First-principles data

We ran r²SCAN on BaLa3Ru (Pmmm, no. 47) and found that its states at the Fermi level is 1.18 per eV per atom. When C3H5NO3 (P21/c) is calculated with r2SCAN+rVV10 shifted to the HSE06 gap, the refractive index at long wavelengths is 1.61, the electronic permittivity is 2.60, the refractive index at 589 nm is 1.63, the birefringence at long wavelengths is 0.178, the birefringence at 589 nm is 0.190 and the Abbe number is 53. We ran r2SCAN+rVV10 on Cs2Li2SnI6 (C2/m, no. 12) and found that its mean Bader charge (Cs) is 0.85 e, its mean Bader charge (Li) is 0.89 e, its mean Bader charge (Sn) is 1.02 e and its mean Bader charge (I) is -0.75 e. We ran r²SCAN on MgRhGa4 (Pmma) and found that its states at the Fermi level is 0.21 per eV per atom. When YRuIrP2 (I-4m2, no. 119) is calculated with r²SCAN, the plasma frequency is 4.52 eV, the rms Fermi velocity is 6.15 ×10⁵ m/s, the resistivity times mean free path is 15.4 ×10⁻¹⁶ Ω m², the lowest plasma frequency is 3.89 eV, the highest plasma frequency is 5.58 eV and the resistivity times mean free path along best axis is 11.1 ×10⁻¹⁶ Ω m². We ran r²SCAN on Mn2Al3Si (Fd-3m) and found that its log moment slope with log volume is 1.83 and its hydrostatic bulk modulus is 107 GPa. We ran r²SCAN on YAuSi2 (Cmcm, no. 63) and found that its absorption of a small sphere in water (400 to 700 nm) is 13 μm²/μm³ and its absorption of a small sphere in water (700 to 1350 nm) is 5.3 μm²/μm³. When Sc2AgAu2Zn3 (P-4m2, no. 115) is calculated with r²SCAN, the absorption of a small sphere in water (400 to 700 nm) is 23 μm²/μm³ and the absorption of a small sphere in water (700 to 1350 nm) is 4.7 μm²/μm³. We ran r²SCAN on the 119Sn Mössbauer resonance in Cu5Sn (C2, no. 5) and found that its isomer shift against CaSnO3 or SnO2 (Sn) is 1.47 mm/s. We ran r²SCAN on V4WCr3 (Pmmm, no. 47) and found that its colour CIELAB (L*) is 79, its colour CIELAB (a*) is 0.00, its colour CIELAB (b*) is -2 and its colour CIELAB (C*) is 2. When VSbS3 (Pnma) is calculated with r2SCAN+rVV10, the mean Bader basin volume (V) is 9.7 Å³, the mean Bader basin volume (Sb) is 21.6 Å³ and the mean Bader basin volume (S) is 23.8 Å³. When Li2LaCeO2Se2 (P4mm) is calculated with r²SCAN, the theoretical band gap is 0.82 eV. We ran r²SCAN on Mn3SiC (Cmcm, no. 63) and found that its states at the Fermi level per eV per atom of its element (Mn 3d) is 0.47, its states at the Fermi level per eV per atom of its element (Si 3p) is 0.13 and its states at the Fermi level per eV per atom of its element (C 2p) is 0.10. We ran r2SCAN shifted to the HSE06 gap on β′-molybdenum trioxide and found that its onset of direct absorption at 1 per μm is 3.21 eV, its theoretical onset above band gap is 0.37 eV, its onset of direct absorption at 10 per μm is 3.75 eV, its direct absorption at 589 nm is 0.00 per μm and its efficiency of an ideal solar cell 0.5 μm thick by direct absorption is 2.9 %. When C6H8MnO4 (C2/c, no. 15) is calculated with r2SCAN+rVV10, the electrons per atom (filled shells, O 2p) is 4.8 and the band centre from the valence band top (filled shells, O 2p) is -4.82 eV. When CoPtGe2 (P2_1/m, no. 11) is calculated with r²SCAN, the plasma frequency is 3.60 eV, the rms Fermi velocity is 6.25 ×10⁵ m/s, the resistivity times mean free path is 25.0 ×10⁻¹⁶ Ω m², the lowest plasma frequency is 2.34 eV, the highest plasma frequency is 4.98 eV and the resistivity times mean free path along best axis is 13.4 ×10⁻¹⁶ Ω m².